Within r²SCAN+rVV10, AgLuS2 (space group R-3m) is found to have an incompressibility of 78 GPa.

ScMnB2 (space group Pnma) was studied in r2SCAN, where its incompressibility equals 151 GPa.